First-principles data

transition-state theory on r²SCAN+rVV10 predicts that the reaction HfCl4 → HfCl3* + Cl* at a full inhibitor layer of methanethiol (bound by MeSH + OH* → CH3S* + H2O; 3.3 per nm²), less one molecule per cell, on amorphous HfO2 with 6.7 OH per nm² (1.19 nm² cell, gas at 10 Pa) (remark: not checked against measurements; one patch of a glass that a learned potential made; the product can fall back, so it assumes a further step that takes 1 s; with estimated vibrations) has a log10 of the net rate per site in s⁻¹, ignoring competing reactions (150 °C) of -0.9, a log10 of the net rate per site in s⁻¹, ignoring competing reactions (250 °C) of -0.7 and a log10 of the net rate per site in s⁻¹, ignoring competing reactions (350 °C) of -1.4.